{"formula": "Ag2HgI4", "sg": "#82", "case": "+1.2% (001) biaxial strain", "xc": "DFT-PBE", "E(ε) − E(0) [meV per atom]": 0.510, "mean biaxial stress (tension positive) [GPa]": 0.163}
{"formula": "B2 NiAl", "sg": "Pm-3m", "case": "+0.75% biaxial strain in the (001) plane", "xc": "MACE-MPA-0 (machine-learned potential)", "E(ε) − E(0) [meV per atom]": 0.672, "mean biaxial stress (tension positive) [GPa]": 1.208}
{"formula": "C4GeSnTa4", "sg": "#156", "case": "shear strain of +2.25% between the [11-20] and [1-100] directions", "xc": "MACE-MPA-0 (machine-learned potential)", "E(ε) − E(0) [meV per atom]": 0.472, "τ [GPa]": 0.428}
{"formula": "CuMgZn", "sg": "#74", "case": "+2.4% axial strain in the [100] direction", "xc": "DFT-PBE", "remark": "doubtful", "E(ε) − E(0) [meV per atom]": 3.671}
{"formula": "Mo2S3Te", "sg": "#156", "case": "-1% axial strain in the [11-20] direction", "xc": "DFT (LDA)", "E(ε) − E(0) [meV per atom]": 1.248, "uniaxial stress (tension positive) [GPa]": -2.168}
{"formula": "BiI2SbSe2", "sg": "#31", "case": "-2.25% (010) biaxial strain", "xc": "PBE+D3(BJ)", "E(ε) − E(0) [meV per atom]": 5.521, "mean biaxial stress (tension positive) [GPa]": -1.328}
{"formula": "Ag2BaPb", "sg": "#166", "case": "-3% strain along [0001], no Poisson relaxation", "xc": "DFT-PBE", "remark": "doubtful", "E(ε) − E(0) [meV per atom]": 3.415}
{"formula": "Ca2O4Ru", "sg": "#64", "case": "-2% (001) biaxial strain", "xc": "DFT-PBEsol", "remark": "doubtful", "E(ε) − E(0) [meV per atom]": 7.421, "mean biaxial stress (tension positive) [GPa]": -4.660}
{"formula": "CuAu-ordered AlAs2Ga", "sg": "#115", "case": "-1% axial strain in the [001] direction", "xc": "PET-OMat-S (machine-learned potential)", "E(ε) − E(0) [meV per atom]": 0.569, "uniaxial stress (tension positive) [GPa]": -0.731}
{"formula": "Cu2In2SSe3", "sg": "#5", "case": "(100)-plane biaxial strain: +4.5%, cell clamped out of plane", "xc": "PET-MAD-S 1.6 (machine-learned potential)", "E(ε) − E(0) [meV per atom]": 34.72, "mean biaxial stress (tension positive) [GPa]": 4.742}
{"formula": "Co2Ni3Tb", "sg": "#65", "case": "+1% (100) biaxial strain", "xc": "PET-OMat-S (machine-learned potential)", "E(ε) − E(0) [meV per atom]": 2.043, "mean biaxial stress (tension positive) [GPa]": 2.355}
{"formula": "AgS2Sc", "sg": "#160", "case": "shear strain of +1.5% between the [0001] and [11-20] directions", "xc": "PET-OMAD-S (machine-learned potential)", "E(ε) − E(0) [meV per atom]": 0.257, "τ [GPa]": 0.260}
{"formula": "Cu2InO4Sc", "sg": "#164", "case": "-1% (0001) biaxial strain", "xc": "DFT-PBE", "E(ε) − E(0) [meV per atom]": 1.891, "mean biaxial stress (tension positive) [GPa]": -2.012}
{"formula": "O6Pb2TiZr", "sg": "#25", "case": "+1% (010) biaxial strain", "xc": "DFT-PBEsol", "E(ε) − E(0) [meV per atom]": 1.582, "mean biaxial stress (tension positive) [GPa]": 1.816}
{"formula": "Li2NbBiO6", "sg": "R3", "case": "+2% uniaxial strain along [0001], other dimensions held", "xc": "MACE-MPA-0 (machine-learned potential)", "E(ε) − E(0) [meV per atom]": 1.837, "uniaxial stress (tension positive) [GPa]": 2.322}
{"formula": "Ni2PdSi3", "sg": "#99", "case": "-2% axial strain in the [100] direction", "xc": "MACE-MPA-0 (machine-learned potential)", "E(ε) − E(0) [meV per atom]": 0.854, "uniaxial stress (tension positive) [GPa]": -1.101}